Crystal	Case	Method	Remark	Activation enthalpy at 298 K (from separated reactants, singlet path) [kJ/mol]
homogeneous gas reaction in which Co(CH2CHCH2)(CO)2 oxidatively adds H2O to afford CoH(CH2CHCH2)(OH)(CO)2	-	CCSD(T)//ωB97X-D3(BJ)	the same calculation in ωB97M-V missed its lab check on activation energies; a large T1 diagnostic; its basis overbinds saddles with such heavy atoms, so the barrier is probably too low	131.3
gas-phase reaction Si(CH3)3(NHSi(CH3)3) + SiCl(OSiH3)3 → SiCl(CH3)3 + Si(CH3)3(NHSi(OSiH3)3)	second reactant: a molecular model of a chloride; surface modeled: silica	PW6B95-D3(BJ)//ωB97X-D3(BJ)	not checked against measurements; part of the path wasn't followed, so the barrier may be higher	61.2